- alpha-Bi₂Ti₄O₁₁: r2SCAN+U calculated energy gap 2.71 eV; vs experiment: optical gap = 3.24 eV (monoclinic, powder, UV-Vis diffuse reflectance)
- paracostibite (CoSbS): G0W0 with spin-orbit coupling calculated energy gap 0.88 eV; vs experiment: band gap = 0.69 eV (undoped, from high-temperature resistivity, Arrhenius fit of resistivity)
- Ga3AlTeSe3 (P1): TASK calculated energy gap 2.40 eV
- Cu1 K1 O1 (Cmcm): HSE calculated energy gap 2.39 eV
- tetragonal TlSe (I4/mcm): HSE calculated energy gap 0.48 eV; vs experiment: band gap = 0.74 eV (298 K)
- B1 Ga1 Ge3 O12 Si1 Tl2 (I-4): r²SCAN calculated energy gap 4.43 eV
- Ag1 N2 P1 (I-42d): HSE calculated energy gap 3.38 eV
- Cu1 N2 P1 (R-3m): DD-r2SCANH with spin-orbit coupling calculated energy gap 1.48 eV
- ordered LiGa₁.₅Al₀.₅AsTe₂ (Cm): DD-r2SCANH with spin-orbit coupling calculated energy gap 1.59 eV
- C1 N3 P1 (I2₁2₁2₁): HSE calculated energy gap 5.32 eV
- Al2 O7 Si2 (C2/m): HSE calculated energy gap 7.30 eV
- Ag2 Ba3 Dy2 O5 Te2 (Cmcm): HSE (remark: 4f levels left out) calculated energy gap 2.64 eV